Task: estimate the PBE+U result for Mn₅FeGa₂O₁₂ in #8.
Answer: unit-cell edge length a 10.43 Å, cell parameter along the b axis 7.561 Å, c lattice constant 7.373 Å and β angle of the conventional unit cell 134.5 degrees

In experiments on unstrained SnSe (orthorhombic distorted rock salt, Pnma), the density is 6.18 g/cm³ (300 K).
Q: What does rev-vdW-DF2 give for β-SnSe (+1.6% uniaxial strain along [001])?
A: The unit-cell edge length a is 4.230 Å, the cell parameter along the b axis is 11.74 Å, the c lattice constant is 4.342 Å, the mass per unit volume is 6.089 g/cm3, the mean nearest-neighbour (NN) spacing is 2.739 Å and the minimum first-shell distance around Sn is 2.739 Å.

Q: What does GGA-PBE give for Ti6Co3Al7 in Pmm2?
A: The unit-cell edge length a is 3.785 Å, the cell parameter along the b axis is 3.985 Å, the c lattice constant is 15.63 Å, the mass per unit volume is 4.599 g/cm3, the mean nearest-neighbour (NN) spacing is 2.655 Å and the minimum first-shell distance around Al is 2.576 Å.

Task: estimate the PBE+D3(BJ) result for W3MoTe8 in Pm (at 0.5 GPa).
Answer: unit-cell edge length a 6.274 Å, cell parameter along the b axis 3.483 Å, c lattice constant 13.36 Å, mass per unit volume 9.487 g/cm3, mean nearest-neighbour (NN) spacing 2.739 Å and minimum first-shell distance around Te 2.702 Å